DFT results

Crystal & Symmetry & Theory & Phonon free energy at 50 K [meV/atom] & Phonon free energy at 100 K [meV/atom] & Phonon free energy at 200 K [meV/atom] & Phonon free energy at 298 K [meV/atom] & Phonon free energy at 600 K [meV/atom] & Phonon free energy at 1000 K [meV/atom] \\
\hline
triclinic C8H8N2Na2O14U & #2 & r2SCAN+U & 155 & 154 & 146 & 133 & 66 & -68 \\
triclinic Cs3MnO3 & #2 & r2SCAN+U & 36 & 30 & 8 & -25 & -167 & -413 \\
monoclinic PtTe2S6 & #12 & r2SCAN+rVV10 & 37 & 34 & 16 & -11 & -136 & -360 \\
B4 magnesium oxide & - & DFT-r2SCAN & 76 & 75 & 70 & 58 & -12 & -160 \\
orthorhombic Ba2Bi2O7 & #74 & DFT-r2SCAN & 51 & 48 & 34 & 11 & -97 & -299 \\
rhombohedral CaSn(H2PO2)6 & #148 & r2SCAN+rVV10 & 149 & 148 & 139 & 125 & 59 & -73 \\
rhombohedral Mg2Al3CrS8 & #166 & DFT-r2SCAN & 50 & 48 & 38 & 19 & -79 & -266 \\
Fe2P-type Pd2Ge & - & DFT-r2SCAN & 25 & 20 & -3 & -38 & -188 & -446 \\
hexagonal Y3CuGeSe7 & #173 & DFT-r2SCAN & 26 & 21 & -1 & -35 & -181 & -435 \\
cubic LiPdIn2 & #225 & DFT-r2SCAN & 28 & 22 & -2 & -36 & -186 & -443 \\
monoclinic Ca5Si2N6 & #15 & DFT-r2SCAN & 72 & 71 & 63 & 47 & -34 & -197 \\
carbon nitride imide (C2HN3) & - & DFT-r2SCAN & 188 & 188 & 187 & 184 & 158 & 85 \\
rhombohedral ordered Ba0.5Sr0.5O & #166 & DFT-r2SCAN & 35 & 31 & 14 & -14 & -143 & -371 \\
monoclinic PtSeS & #12 & r2SCAN+rVV10 & 38 & 35 & 20 & -6 & -126 & -344 \\
Ba3Ca2Si2N6 & C2/c & DFT-r2SCAN & 64 & 62 & 50 & 30 & -66 & -249 \\
Rh3InSnSe2 & R-3m & DFT-r2SCAN & 26 & 21 & -2 & -36 & -184 & -439 \\
trigonal MgPtAsO6 & #163 & DFT-r2SCAN & 76 & 75 & 69 & 56 & -18 & -169 \\
CrSbSe3 & P21/m & r2SCAN+rVV10 & 27 & 22 & 0.0 & -33 & -177 & -428 \\
monoclinic AuAsO4 & #15 & DFT-r2SCAN & 74 & 72 & 61 & 43 & -45 & -216 \\
trigonal Ba3Cu2RuO9 & #164 & DFT-r2SCAN & 48 & 46 & 33 & 12 & -94 & -292 \\
hexagonal Na6CoSe4 & #186 & DFT-r2SCAN & 25 & 20 & -3 & -37 & -184 & -440 \\
tetragonal Tl2TeI2Cl4 & #87 & r2SCAN+rVV10 & 15 & 5 & -31 & -78 & -267 & -577 \\
tetragonal CaZr(AsO4)2 & #119 & DFT-r2SCAN & 75 & 74 & 66 & 51 & -29 & -190 \\
Pb2O(SeO4) & C2/m & DFT-r2SCAN & 56 & 51 & 33 & 6 & -113 & -327 \\